Calculated properties

Task: estimate the DFT (PBEsol) result for CsBrF2 (R-3m, no. 166).
Answer: calculated smallest valence-to-conduction band gap at the same k-point 3.214 eV

Task: estimate the LAK result for SrPtSi3 (strontium platinum silicide) (I4mm, no. 107).
Answer: E_f -0.58 eV atom⁻¹